DFT results

Task: estimate the r²SCAN shifted to the HSE06 gap result for Y3CuO6 (P-1).
Answer: calculated E_onset − Eg 0.30 eV, energy at which direct absorption first reaches 10 per micrometre 2.87 eV, direct absorption coefficient at 589 nm 0.00 per μm and maximum theoretical PV efficiency for a 0.5-micrometer-thick absorber (direct absorption only) 9.9 %

Q: What does r²SCAN+rVV10 give for S (C2)?
A: The hole effective mass at 9° from the c axis is 0.83 m_0, the hole mass along the b-axis is 2.1 m_0 and the hole effective mass mh* at 9° from the (100) normal is 8.6 m_0.